Computed values

Task: estimate the PBE+D3(BJ) result for a two-dimensional (2D) nanosheet of HfSSe [P2_1/m, #11] (thickness 1 layer).
Answer: electron affinity 5.02 eV

Task: estimate the HSE06@PBE result for the (001) surface of reidite (zirconium silicate) [I4_1/a, #88] (5.2 Å thick).
Answer: electron affinity 2.40 eV

Task: estimate the HSE06@PBE result for tetragonal silver thiogallate(110) (4.0 Å thick).
Answer: electron affinity 3.46 eV

Q: What does r2SCAN+D3(BJ) give for a two-dimensional (2D) nanosheet of Zr2Hf3S9Se [Cm, #8] (layer count 2)?
A: The electron affinity is 5.21 eV.

Task: estimate the HSE06@PBE result for Bi2AgS3Br(010) [P2_1/m, #11] (8.0 Å thick).
Answer: electron affinity 4.10 eV

Q: What does PBE give for the (110) surface of GeSe2 (germanium diselenide) [I-42d, #122] (15.0 Å thick)?
A: The electron affinity is 4.72 eV.

Task: estimate the LDA result for double perovskite InAgCs2F6(110) (6.4 Å thick).
Answer: electron affinity 4.24 eV

Q: What does HSEsol give for the (11-20) surface of B2AsSb [P3m1] (3.6 Å film)?
A: The electron affinity is 4.11 eV.

Q: What does PBEsol give for the (010) surface of mercury phosphide HgP4 [P2_1/c, #14] (15.6 Å thick)?
A: The electron affinity is 4.52 eV.

Task: estimate the PBE result for a (100) thin film of TaPO5 (roughly 10 angstroms thick, using the ordered phase's crystallographic axes, outermost oxygen atoms replaced by selenium).
Answer: electron affinity 4.67 eV

Task: estimate the rev-vdW-DF2 result for ordered Hf0.5Ti0.5O2(001) [C2/m, #12] (14.5 Å thick).
Answer: electron affinity 4.18 eV

Task: estimate the HSE06@PBE result for the (110) surface of AlTaO4 [I41md] (4.6 Å film).
Answer: electron affinity 3.62 eV

Q: What does r2SCAN give for the (110) surface of beta-cristobalite SiO2 [I-42d] (8.8 Å film)?
A: The electron affinity is 4.12 eV.
As measured, SiO2 (amorphous) has an electron affinity of 0.9 eV (300 K, approximate).

Task: estimate the LDA result for CuPt-ordered In0.5Ga0.5P(11-20) (4.0 Å thick).
Answer: electron affinity 3.93 eV

Q: What does PBE give for ordered Hg0.5Zn0.5Se(11-20) [P3m1, #156] (4.1 Å thick)?
A: The electron affinity is 3.76 eV.

Q: What does r2SCAN give for the (111) surface of Cu2O (copper(I) oxide) [Pn-3m, #224] (7.2 Å thick)?
A: The electron affinity is 4.13 eV.
Experimentally, Cu2O (cuprite, Pn-3m) has an electron affinity of 3.1 eV (300 K, approximate).